r²SCAN gives Cd substituting for Zn in Mg5Zn4 (I4/mmm) (1 in 12) a density of states within about 0.4 eV of the Fermi level of 0.322 states/eV per atom. GGA-PBEsol predicts that a neutral Bi-on-Au antisite defect (Bi$_{\mathrm{Au}}$) in BiAuSr (F$\bar{4}$3m) (24-atom cell) has a density of states within about 0.4 eV of the Fermi level of 0.328 states/eV per atom. DFT-LDA predicts that a neutral In-site vacancy (V$_{\mathrm{In}}$) in GaIn$_{2}$Ag$_{9}$ (P4/mmm) (24-atom cell) has a density of states within about 0.4 eV of the Fermi level of 0.311 states/eV per atom. optB88-vdW gives a neutral Te-site vacancy (V$_{\mathrm{Te}}$) (site 3 of 3) in Re$_{2}$Mo$_{2}$S$_{5}$Te$_{3}$ (Pm) (48-atom cell) a density of states within about 0.4 eV of the Fermi level of 0.401 states/eV per atom. r²SCAN gives a neutral Ru vacancy in RuFe2Ga (F-43m) (32-atom cell) a density of states within about 0.4 eV of the Fermi level of 0.681 states/eV per atom, a spin polarisation near the Fermi level of -44.50 %, a net spin moment of the cell of 46.63 μB and a largest spin moment on one atom of 3.086 μB. AM05 gives a Pb atom occupying a Ga lattice site (Pb$_{\mathrm{Ga}}$) in Ga$_{2}$La (Fd$\bar{3}$m) (25% Pb) a density of states within about 0.4 eV of the Fermi level of 0.524 states/eV per atom. r²SCAN+D3(BJ) gives a Nb atom occupying a W lattice site (Nb$_{\mathrm{W}}$) in MoWTa$_{2}$S$_{8}$ (P$\bar{6}$m2) (1 in 4) a density of states within about 0.4 eV of the Fermi level of 0.394 states/eV per atom. GGA-PBEsol gives Ti substituting for Sc (next to 3 As, 1 Ge and 2 Se) in Sc4GeAs2Se (P2/m) (12.5% Ti) a density of states within about 0.4 eV of the Fermi level of 0.318 states/eV per atom. r²SCAN+rVV10 predicts that a neutral C interstitial (C$_{\mathrm{i}}$) in FeZr$_{2}$Si$_{2}$ (C2/m) (30-atom cell) has a density of states within about 0.4 eV of the Fermi level of 0.529 states/eV per atom. HSEsol predicts that Y2TeS (R3m) (remark: doubtful: the average over energy may be far from the value at the Fermi level itself, and can even change the other way) has a density of states within about 0.4 eV of the Fermi level of 0.243 states/eV per atom. r²SCAN predicts that Hf substituting for Y in YRhAu2 (P4/mmm) (1 in 8) has a density of states within about 0.4 eV of the Fermi level of 0.216 states/eV per atom. GGA-PBEsol gives PdAsO$_{4}$ (I4$_{1}$md) a density of states within about 0.4 eV of the Fermi level of 0.327 states/eV per atom, a shear modulus (Hill average) of 48.60 GPa, a Young's modulus (Hill average) of 133.6 GPa, an elastic constant C11 of 277.1 GPa, an elastic constant C12 of 45.32 GPa and an elastic constant C13 of 159.4 GPa. r²SCAN predicts that a neutral Sn-on-Si antisite defect (Sn$_{\mathrm{Si}}$) (site 4 of 6) in Sn$_{2}$Si$_{6}$C$_{7}$Ge (Cm) (32-atom cell) has a density of states within about 0.4 eV of the Fermi level of 0.055 states/eV per atom. optB88-vdW predicts that a N atom occupying a B lattice site (N$_{\mathrm{B}}$) (next to 4 Ru) in CoRu$_{3}$Ca$_{2}$B$_{4}$ (P$\bar{4}$m2) (1 in 16) has a density of states within about 0.4 eV of the Fermi level of 0.466 states/eV per atom. WC gives Cu$_{5}$Rh$_{2}$ (C2/c) a density of states within about 0.4 eV of the Fermi level of 0.981 states/eV per atom. HSE12s gives Ir$_{2}$Nb$_{3}$Ti$_{3}$ (Pmm2) a density of states within about 0.4 eV of the Fermi level of 0.688 states/eV per atom. AM05 predicts that a neutral Sn-on-Pt antisite defect (Sn$_{\mathrm{Pt}}$) (12-fold site) in SnAlPt$_{5}$ (P4/mmm) (28-atom cell) has a density of states within about 0.4 eV of the Fermi level of 0.269 states/eV per atom. r²SCAN gives Cu$_{3}$Cd$_{2}$Si (P6$_{3}$/mmc) (remark: doubtful) a density of states within about 0.4 eV of the Fermi level of 0.211 states/eV per atom. r²SCAN gives Al$_{4}$NiRu$_{3}$ (Pmmm) a density of states within about 0.4 eV of the Fermi level of 0.521 states/eV per atom. r²SCAN gives neutral interstitial Bi (Bi$_{\mathrm{i}}$) in BiOsBaO$_{6}$ (P312) (27-atom cell) a density of states within about 0.4 eV of the Fermi level of 0.137 states/eV per atom, a spin polarisation near the Fermi level of 76.82 % and a net spin moment of the cell of 6 μB. HSE predicts that a neutral Sn-site vacancy (V$_{\mathrm{Sn}}$) in Sn$_{2}$In$_{3}$RhSc$_{3}$ (P31m) (27-atom cell) has a density of states within about 0.4 eV of the Fermi level of 0.357 states/eV per atom. TM predicts that an Al atom occupying a Ga lattice site (Al$_{\mathrm{Ga}}$) in Ga$_{2}$Sc$_{5}$Te (Fmmm) (1 in 8) has a density of states within about 0.4 eV of the Fermi level of 1.123 states/eV per atom. GGA-PBEsol predicts that an O atom occupying a B lattice site (O$_{\mathrm{B}}$) in CrB-type nickel monoboride (25% O) has a density of states within about 0.4 eV of the Fermi level of 0.496 states/eV per atom. EV93 predicts that a neutral B-site vacancy (V$_{\mathrm{B}}$) in CoCr$_{2}$B$_{2}$ (P4/mbm) (40-atom cell) has a density of states within about 0.4 eV of the Fermi level of 0.991 states/eV per atom, a spin polarisation near the Fermi level of -12.05 %, a net spin moment of the cell of 18.47 μB and a largest spin moment on one atom of 1.136 μB. rVV10 predicts that Sb substituting for Se (site 2 of 2) in 4Hb-TaSe2 (P63/mmc) (1 in 32) (remark: doubtful: the cells may differ in a second way, such as a distortion that only some of them made, so their differences needn't come from the stated change) has a density of states within about 0.4 eV of the Fermi level of 0.597 states/eV per atom. r²SCAN+SOC gives an As atom occupying a Si lattice site (As$_{\mathrm{Si}}$) in RhSrGeSi$_{2}$ (I4mm) (1 in 10) a density of states within about 0.4 eV of the Fermi level of 0.335 states/eV per atom. mBEEF predicts that a Ta atom occupying a Sc lattice site (Ta$_{\mathrm{Sc}}$) in ZnScMg$_{2}$ (I4/mmm) (1 in 10) has a density of states within about 0.4 eV of the Fermi level of 0.451 states/eV per atom. HSE predicts that a neutral Sc-site vacancy (V$_{\mathrm{Sc}}$) (3-fold site) in Sc$_{3}$C (R$\bar{3}$m) (36-atom cell) has a density of states within about 0.4 eV of the Fermi level of 0.722 states/eV per atom. r²SCAN+D3(BJ) predicts that a neutral Al-on-Zn antisite defect (Al$_{\mathrm{Zn}}$) in Al$_{2}$ZnCu$_{3}$ (Imma) (24-atom cell) has a density of states within about 0.4 eV of the Fermi level of 0.190 states/eV per atom. HSE12 predicts that a neutral F-site vacancy (V$_{\mathrm{F}}$) (site 1 of 2) in AuBa$_{2}$Te$_{2}$F$_{2}$ (P$\bar{4}$m2) (28-atom cell) has a density of states within about 0.4 eV of the Fermi level of 0.350 states/eV per atom. GGA-PBEsol gives a Ta atom occupying a vanadium lattice site (Ta$_{\mathrm{V}}$) (15-fold site) in V$_{3}$C (Cmcm) (1 in 18) a density of states within about 0.4 eV of the Fermi level of 0.563 states/eV per atom. r²SCAN gives SnCu$_{2}$SrSb$_{2}$ (P$\bar{3}$m1) a density of states within about 0.4 eV of the Fermi level of 0.176 states/eV per atom.